Simulation summary

formula & space group & functional & remark & result & experiment \\
\hline
HgReO$_4$ (mercury(I) perrhenate) & R$\bar{3}$ & r²SCAN+rVV10 & - & D$_{calc}$ 6.68 g/cm^3; E$_{coh}$ 4.71 eV/atom & HgReO4 (phase not stated): density 7.23 g/cm³ \\
CoNiBeSi & P4$_2$/mmc & r²SCAN, at 300 K with vibrations & - & V(300 K) from r2SCAN with phonon contributions 9.80 A^3/atom & - \\
ordered K$_{0.75}$Na$_{0.25}$F & Fmm2 & r²SCAN & without LO-TO splitting & highest Γ-point phonon frequency 262 cm^-1 & - \\
Sr3SnI8 & R-3m & r²SCAN+rVV10 & - & magnetization M 0.00 μ_B/atom & - \\